Computed values

optB86b-vdW predicts that WSSe bilayer (SeWS/SWSe from the bottom) at the half-way registry between AbA BcB and AbA CaC (under a vertical pressure of 1 GPa, sites lettered from the bottom, anions in capitals) (remark: not checked against measurements; sensitive to the choice of valence shells) has a total energy (enthalpy under pressure) referenced to AbA BcB stacking of 22.17 meV per unit cell and a vertical separation between the closest atomic planes of neighboring layers of 3.020 Å.